When a C atom (bonded to 3 H and O; one of 4 alike) of intact adsorbed Si(OMe)4 on bare Cu(111) slab (adsorbed at a surface density of 1.14 × 10¹⁴ per cm²) is calculated with PBEsol ΔSCF on r2SCAN+rVV10 geometries (remark: its lab check passed, but had no case like this; the hole is probably overscreened in this small cell), the C 1s BE (vs. E_F, one-point calibration to experiment) is 286.79 eV.
When a C atom (bonded to 2 H, N and C; one of 8 alike) of intact adsorbed Hf(NEt2)4 on amorphous Al2O3 with 7.2 OH per nm² (coverage 0.45 per nm²) is calculated with PBEsol ΔSCF on r2SCAN+rVV10 geometries (remark: its lab check passed, but had no case like this; one small patch, and a learned potential made the glass; the surface is metastable, as it has a lower form; at best metastable, as a reacted form is lower), the C 1s BE (vs. E_vac of the adsorbate-free surface, one-point calibration to experiment) is 289.82 eV.
We ran PBEsol ΔSCF on r2SCAN+rVV10 geometries on a C atom (in C3H9OSi; bonded to 2 H, O and C) of the adsorbed product of the step O-H* + SiHMe(OEt)2 → O-SiHMe(OEt)* + EtOH on amorphous SiO2 with 4.1 OH groups/nm² (adsorbed at a surface density of 0.69 × 10¹⁴ per cm²) (remark: its lab check passed, but had no case like this; one small patch, and a learned potential made the glass; the surface is metastable, as it has a lower form; the product may have lower forms) and found that its C 1s BE (vs. E_vac of the adsorbate-free surface, one-point calibration to experiment) is 292.07 eV.
When a C atom (in C6H14N; bonded to H, N and 2 C; one of 2 alike) of the adsorbed product of the step SiH3(NiPr2) → SiH3* + NiPr2* on clean TiN(100) (adsorbed at a surface density of 0.86 × 10¹⁴ per cm²) is calculated with PBEsol ΔSCF on r2SCAN+rVV10 geometries (remark: its lab check passed, but had no case like this; the product may have lower forms; the hole is probably overscreened in this small cell), the C 1s BE (vs. E_F, one-point calibration to experiment) is 286.30 eV.
When a C atom (in C5H7CuO2; bonded to O and 2 C; one of 2 alike) of the adsorbed product of the step Cu(acac)2 → Cu(acac)* + acac* on bare Al(111) slab (adsorbed at a surface density of 0.91 × 10¹⁴ per cm²) is calculated with PBEsol ΔSCF on r2SCAN+rVV10 geometries (remark: its lab check passed, but had no case like this; the product may have lower forms; a charge-transfer final state, so the main line may lie higher), the C 1s BE (vs. E_F, one-point calibration to experiment) is 286.02 eV.
When a C atom (in C5HF6O2; bonded to O and 2 C; one of 2 alike) of reacted hexafluoroacetylacetone (enol) (split into C5HF6O2 (on Sn) and H (on O)) on bare r-SnO2(110) (rutile phase) (adsorbed at a surface density of 0.78 × 10¹⁴ per cm²) is calculated with HSE06 ΔSCF on r2SCAN+rVV10 geometries (remark: its lab check passed, but had no case like this; other products may be lower; less sure, as electrons probably drifted into a level that the hole pulls down), the C 1s BE (vs. E_vac of the adsorbate-free surface, one-point calibration to experiment) is 293.74 eV.
We ran HSE06 ΔSCF on r2SCAN+rVV10 geometries on a C atom (bonded to 2 H and C, and to Hf of the surface) of intact adsorbed C2H4 on fluorinated monoclinic HfO2(001), with 7.6 bridging F per nm² (coverage 0.95 per nm²) (remark: its lab check passed, but had no case like this; one of several forms of this termination; the surface is metastable, as it has a lower form) and found that its C 1s BE (vs. E_vac of the adsorbate-free surface, one-point calibration to experiment) is 290.63 eV.
When a C atom (bonded to 3 H and C) of intact adsorbed EtSH on bare Pt(111) slab (adsorbed at a surface density of 0.94 × 10¹⁴ per cm²) is calculated with RPBE ΔSCF on r2SCAN+rVV10 geometries (remark: its lab check passed, but had no case like this), the C 1s BE (vs. E_F, one-point calibration to experiment) is 284.42 eV.
We ran r2SCAN ΔSCF on r2SCAN+rVV10 geometries on a C atom (bonded to H, N and C, and to C of the surface) of intact adsorbed pyridine on clean, symmetrically dimerized (2×1) diamond(100) surface (adsorbed at a surface density of 0.99 × 10¹⁴ per cm²) and found that its C 1s BE (vs. E_vac of the adsorbate-free surface, one-point calibration to experiment) is 290.93 eV, its C 1s binding energy shift relative to the substrate peak is -0.02 eV, its ΔBE_initial(C 1s) vs. substrate peak is -0.50 eV and its final-state term of ΔE_B(C 1s) relative to the substrate peak is 0.48 eV.
We ran PBEsol ΔSCF on r2SCAN+rVV10 geometries on a C atom (bonded to 3 H and N; C-N 1.46 Å) of intact adsorbed SiH2(NMe2)2 on Ru(0001) slab with an ordered (2×2) overlayer of O adatoms in threefold hcp positions (¼ monolayer) (adsorbed at a surface density of 0.99 × 10¹⁴ per cm²) (remark: its lab check passed, but had no case like this; at best metastable, as a reacted form is lower; a bond of the surface opens) and found that its C 1s BE (vs. E_F, one-point calibration to experiment) is 285.05 eV.
We ran RPBE ΔSCF on r2SCAN+rVV10 geometries on a C atom (bonded to H and 2 C; C-C 1.37 to 1.46 Å) of intact adsorbed Pt(MeCp)Me3 on structurally distorted (100)-oriented cubic TaN with a bare surface (adsorbed at a surface density of 0.65 × 10¹⁴ per cm²) (remark: its lab check passed, but had no case like this; the thin slab distorts; the surface is metastable, as it has a lower form; partly dissociated, with a bond stretched by over 18%; the slab is probably too thin, so it may be 0.4 eV off) and found that its C 1s BE (vs. E_F, one-point calibration to experiment) is 284.27 eV.
When a C atom (bonded to 3 H and Si; C-Si 1.88 Å; one of 2 alike) of intact adsorbed SiMe3(NMe2) on clean (111) facet of bixbyite-structured In2O3 (adsorbed at a surface density of 0.56 × 10¹⁴ per cm²) is calculated with HSE06 ΔSCF on r2SCAN+rVV10 geometries (remark: its lab check passed, but had no case like this), the C 1s BE (vs. E_vac of the adsorbate-free surface, one-point calibration to experiment) is 289.88 eV.
When a C atom (in C5HF6O2; bonded to 3 F and C; one of 2 alike) of reacted hexafluoroacetylacetone (enol) (split into C5HF6O2 (on Cu) and H (on O)) on clean Cu2O(111) (adsorbed at a surface density of 0.81 × 10¹⁴ per cm²) is calculated with PBEsol ΔSCF on r2SCAN+rVV10 geometries (remark: its lab check passed, but had no case like this; another termination may be more stable; the surface is metastable, as it has a lower form; includes a rearrangement of the slab; other products may be lower; less sure, as electrons probably drifted into a level that the hole pulls down), the C 1s BE (vs. E_vac of the adsorbate-free surface, one-point calibration to experiment) is 297.10 eV.
When a C atom (bonded to H, 2 C and Pt, and to Co of the surface; one of 2 alike) of intact adsorbed Pt(MeCp)Me3 on bare Co(0001) (coverage 1.19 per nm²) is calculated with PBEsol ΔSCF on r2SCAN+rVV10 geometries (remark: its lab check passed, but had no case like this; at best metastable, as a reacted form is lower), the C 1s BE (vs. E_F, one-point calibration to experiment) is 284.60 eV.
When a C atom (in C4H12N2Si; bonded to 3 H and N; one of 4 alike) of reacted SiH2(NMe2)2 (split into C4H12N2Si (on Ir and O), H (on O) and H (on Ir)) on Ir(111) surface with a 1/4 ML (2×2) oxygen overlayer in fcc hollow sites (adsorbed at a surface density of 0.98 × 10¹⁴ per cm²) is calculated with PBEsol ΔSCF on r2SCAN+rVV10 geometries (remark: its lab check passed, but had no case like this; other products may be lower; the hole is probably overscreened in this small cell), the C 1s BE (vs. E_F, one-point calibration to experiment) is 285.82 eV.
When a C atom (in C3H8O2Ti; bonded to H, O and 2 C) of the adsorbed product of the step (O)2Ti(OiPr)2* + H2O → (O)2Ti(OH)(OiPr)* + iPrOH (earlier: Ti(OiPr)4 binds at O-H and loses OiPr as iPrOH, then the grafted group loses OiPr as iPrOH to another O-H) on hydroxylated anatase TiO2 (001) facet with 4.7 singly coordinated OH groups per nm² (adsorbed at a surface density of 0.78 × 10¹⁴ per cm²) is calculated with r2SCAN ΔSCF on r2SCAN+rVV10 geometries (remark: its lab check passed, but had no case like this; the real surface's full reconstruction is left out; the product may have lower forms), the C 1s BE (vs. E_vac of the adsorbate-free surface, one-point calibration to experiment) is 291.59 eV.